Simulation summary

Formula & Symmetry & Method & Result & measured \\
\hline
Cs₃Au₂Cl & No. 63 & r²SCAN+rVV10 & calculated density 5.91 g/cm³; formation energy ΔEcp relative to the most competing phases 39 meV/atom; cohesive energy 2.83 eV per atom & - \\
Ru(CN)₂ & No. 136 & r²SCAN & calculated density 3.93 g/cm³; formation energy ΔEcp relative to the most competing phases 399 meV/atom; cohesive energy 5.83 eV per atom & - \\
rock-salt YN & Fm-3m & r²SCAN & calculated density 5.82 g/cm³; formation energy ΔEcp relative to the most competing phases -334 meV/atom; cohesive energy 6.41 eV per atom & density 5.89 g/cm³ (X-ray density), cohesive energy 1197 kJ/mol, or 6.203 eV per atom (heats of formation) \\
CuS & P-3m1 & r²SCAN+rVV10 & calculated density 4.91 g/cm³; formation energy ΔEcp relative to the most competing phases 192 meV/atom; cohesive energy 3.70 eV per atom; electronic density of states at the Fermi level N(EF) 0.29 per eV per atom & CuS (P63/mmc): density 4.64 g/cm³ (298 K), cohesive energy 670.2 kJ/mol (298.15 K, atomisation enthalpy at 298 K) \\
full-Heusler TmNi₂Sn & - & GGA-PBE & calculated density 10.12 g/cm³; formation energy ΔEcp relative to the most competing phases 33 meV/atom; electronic density of states at the Fermi level N(EF) 0.69 per eV per atom & - \\
Zr₂Ta₃Cl₂ & No. 115 & GGA-PBE & calculated density 8.05 g/cm³; cohesive energy 6.25 eV per atom; electronic density of states at the Fermi level N(EF) 0.89 per eV per atom & - \\
Cu₄Ga & No. 87 & r²SCAN & calculated density 8.96 g/cm³; formation energy ΔEcp relative to the most competing phases 4 meV/atom; cohesive energy 3.76 eV per atom; electronic density of states at the Fermi level N(EF) 0.29 per eV per atom & - \\
Cr2MnB2 & P4/mbm & GGA-PBE & calculated density 6.76 g/cm³; formation energy ΔEcp relative to the most competing phases 10 meV/atom; cohesive energy 5.37 eV per atom; electronic density of states at the Fermi level N(EF) 0.68 per eV per atom & - \\
LiSrAlSb2 & P3m1 & r²SCAN+rVV10 & calculated density 4.37 g/cm³; formation energy ΔEcp relative to the most competing phases 41 meV/atom; cohesive energy 3.34 eV per atom & - \\
NaEu2BiO6 & R3 & r²SCAN+rVV10 & calculated density 7.24 g/cm³; cohesive energy 4.78 eV per atom & - \\
LuAcS₃ & No. 62 & r²SCAN & calculated density 6.49 g/cm³; formation energy ΔEcp relative to the most competing phases -42 meV/atom; cohesive energy 5.82 eV per atom & - \\
Ba2YCu4O8 & Cmmm & r²SCAN & calculated density 6.15 g/cm³; formation energy ΔEcp relative to the most competing phases -10 meV/atom; cohesive energy 5.00 eV per atom; electronic density of states at the Fermi level N(EF) 0.15 per eV per atom & density 6.1 g/cm³ \\